* CaLaFeTaO6 (Pc, No. 7): r2SCAN+U electrons per atom (filled shells, Ta 5d) 2.4, band centre from the valence band top (filled shells, Ta 5d) -5.29 eV, electrons per atom (filled shells, O 2p) 5.0, band centre from the valence band top (filled shells, O 2p) -3.85 eV